DFT results

Crystal; Space group; Functional; Total magnetic moment per atom [μB per atom]
CoNiSi4; R-3m; DFT (r2SCAN); 0.00
MgVPt2; P4/mmm; DFT (r2SCAN); 0.00